Computed values

At the HSE06 hybrid DFT level, SnS (space group Cmmm) shows a calculated bandgap energy of 0.00 eV. Measurements on SnS (orthorhombic, Pnma) find a band gap of 1.09 eV (300 K).